hexagonal KCa(CO3)F (space group P-6m2) was studied in r2SCAN meta-GGA, where its mass density equals 2.64 g/cm³, its E_hull (compound itself excluded from the hull) equals 0 meV per atom and its crystal binding energy relative to isolated atoms equals 5.47 eV atom⁻¹.
Within r2SCAN meta-GGA, cubic Ca3AlO (space group Pm-3m) is found to have a mass density of 2.42 g/cm³, an E_hull (compound itself excluded from the hull) of 13 meV per atom, a crystal binding energy relative to isolated atoms of 3.94 eV atom⁻¹ and an electronic DOS g(EF) of 0.54 per eV per atom.
Within HSE06 hybrid DFT, monoclinic Sr3Nd4O9 (space group Cc) is found to have a mass density of 6.61 g/cm³ and an E_hull (compound itself excluded from the hull) of 58 meV per atom.
Ge3Te2Se (space group P-3m1) was studied in r²SCAN+rVV10, where its mass density equals 6.18 g/cm³, its E_hull (compound itself excluded from the hull) equals 65 meV per atom and its crystal binding energy relative to isolated atoms equals 3.36 eV atom⁻¹.